Calculations on TaWO4 in No. 65 with r²SCAN yield a formation energy of -2.38 eV/atom.
With MACE-MPA-0 (machine-learned potential), we obtain for the (010) surface plane of α-HGaO2 (thickness t = 6.0 Å) a surface formation energy of 0.95 J/m^2.
With LAK, we obtain for the V_Hf^0 defect (site 2 of 3) in Hf5CN4 in No. 71 (pure-element reservoirs, 30-atom supercell) (remark: doubtful: it includes the strain energy of another functional's geometry) an energy of formation of 2.36 eV.
Calculations on scheelite-type BaWO4 in No. 88 with r²SCAN yield an elastic tensor component C44 of 28.53 GPa, a Poisson's ratio ν_H in the Hill approximation of 0.318, a longitudinal wave velocity of the polycrystalline aggregate of 3.944 km/s, a v_t (polycrystal) of 2.037 km/s and a Θ_D (elastic) of 264.9 K.